Computed values

[N12] Ga3N2As (P63mc), Si substituting for Ga (next to 4 N), 1 in 24 (remark: doubtful: it includes the strain energy of another functional's geometry): substitution energy = 0.3 eV
[SCAN+rVV10] intermetallic Ta3W4Cr (No. 123), vanadium replacing tungsten (14-fold site), on 1 of 16 sublattice sites (remark: doubtful: it includes the strain energy of another functional's geometry): substitution energy = 0.0 eV
[r2SCAN meta-GGA] ScGa3Al3N7 (scandium gallium aluminum nitride) (No. 8), Cd_Al defect (site 2 of 3), on 1 of 9 sublattice sites: substitution energy = 5.8 eV
[BEEF-vdW] Pd2MnTe4 (palladium manganese telluride) (No. 141), Se_Te defect, on 1 of 16 sublattice sites (remark: doubtful: it includes the strain energy of another functional's geometry): substitution energy = -0.1 eV
[r2SCAN+rVV10] 4H-ZnS (P63mc), Ru substituting for Zn (site 2 of 2), 1 in 16: substitution energy = 3.4 eV
[DFT (PBEsol)] β-Nb2C, La_Nb defect, on 1 of 18 sublattice sites: substitution energy = 3.5 eV
[PET-OMat-S (machine-learned potential)] AuInSn (P42/mmc), Mg substituting for Sn, 1 in 8: substitution energy = -0.8 eV
[optB88-vdW] A15 Cr3Ir, Al_Ir defect, on 1 of 8 sublattice sites (remark: doubtful: it includes the strain energy of another functional's geometry): substitution energy = -0.2 eV
[DFT-LDA] PuH3 (plutonium hydride) (No. 164), Hf_Pu defect, on 1 of 12 sublattice sites: substitution energy = -0.6 eV
[r2SCAN+D3(BJ)-ATM] Cs3IrO4 (cesium iridium oxide) (No. 139), S_O defect, on 1 of 16 sublattice sites: substitution energy = 1.8 eV
[HSE06 hybrid DFT] D019 WIr3 (No. 194), Fe_W defect, on 1 of 6 sublattice sites (remark: doubtful: it includes the strain energy of another functional's geometry): substitution energy = 0.1 eV
[mBEEF] trirutile MgBi2O6, Mn_Bi defect, on 1 of 8 sublattice sites (remark: doubtful: it includes the strain energy of another functional's geometry): substitution energy = -1.1 eV
[DFT (PBEsol)] C40 WSi2, Te_W defect, on 1 of 9 sublattice sites: substitution energy = 6.3 eV
[DFT (PBEsol)] MgSiPAs (No. 24), Sb_As defect, on 1 of 10 sublattice sites: substitution energy = 0.8 eV
[HSE06 hybrid DFT] intermetallic NbIr3 (No. 221), Fe_Nb defect, on 1 of 8 sublattice sites: substitution energy = 2.2 eV
[r2SCAN+rVV10] Pd9Cu2Bi (P4/mmm), Ni substituting for Pd (site 2 of 4), 1 in 18 (remark: doubtful: it includes the strain energy of another functional's geometry): substitution energy = 0.3 eV
[MACE-MPA-0+D3(BJ) (machine-learned potential)] 1T-TiS2 (No. 164), Na_Ti defect, on 1 of 9 sublattice sites: substitution energy = 4.0 eV
[DFT (PBEsol)] Sr2ZnTeO6 (No. 12), Ag_Zn defect, on 1 of 4 sublattice sites: substitution energy = 3.7 eV
[rSCAN] half-Heusler TiPtGe (No. 216), Mg_Ti defect, on 1 of 8 sublattice sites (remark: doubtful: it includes the strain energy of another functional's geometry): substitution energy = 1.7 eV
[PET-OMat-S (machine-learned potential)] Y3Sc5N8 (C2/m), P substituting for N (site 1 of 4), 1 in 16: substitution energy = 2.6 eV
[r2SCAN meta-GGA] intermetallic Ca2Rh3Pt (No. 166), Sr_Ca defect, on 1 of 8 sublattice sites: substitution energy = 0.5 eV
[r2SCAN meta-GGA] Zr5Sb3Se (No. 193), N_Se defect, on 1 of 4 sublattice sites: substitution energy = -0.9 eV
[TM] Ba4SeTe3 (Pmmm), As substituting for Te (site 2 of 2), 1 in 12 (remark: doubtful: it includes the strain energy of another functional's geometry): substitution energy = 2.4 eV
[r2SCAN meta-GGA] PdSe2 (palladium selenide) (No. 61), Lu_Pd defect, on 1 of 8 sublattice sites (remark: doubtful: it includes the strain energy of another functional's geometry): substitution energy = -2.8 eV
[HSE06 hybrid DFT] SrTa3O6 (strontium tantalum oxide) (No. 160), W_Ta defect, on 1 of 15 sublattice sites (remark: doubtful: the cell isn't fully relaxed): substitution energy = 2.3 eV
[SCAN+rVV10] vysotskite (PdS) (No. 84), Cl_S defect, on 1 of 16 sublattice sites (remark: doubtful: it includes the strain energy of another functional's geometry): substitution energy = 0.5 eV
[HSE06 hybrid DFT] V3Cr2 (I4/mmm), Cu substituting for Cr, 1 in 10 (remark: doubtful: it includes the strain energy of another functional's geometry): substitution energy = -0.9 eV
[HSE06 hybrid DFT] intermetallic Mo3Al8 (No. 12), Ga_Al defect (site 4 of 4), on 1 of 24 sublattice sites: substitution energy = 0.2 eV
[AM05] Ca2Zn3Ga4Si (calcium zinc gallium silicide) (No. 21), Sn_Ga defect (site 3 of 3), on 1 of 12 sublattice sites (remark: doubtful: it includes the strain energy of another functional's geometry): substitution energy = 0.7 eV
[DFT (PBEsol)] Y2TaNbO8 (Cm), Mo substituting for Ta, 1 in 4: substitution energy = 3.9 eV
[r2SCAN meta-GGA] FrNa2Cu3P2 (francium sodium copper phosphide) (No. 166), Ba_Fr defect, on 1 of 4 sublattice sites: substitution energy = -0.5 eV
[DFT (PBEsol)] Nb3B2 (P4/mbm), Mg substituting for Nb (12-fold site), 1 in 18: substitution energy = 1.5 eV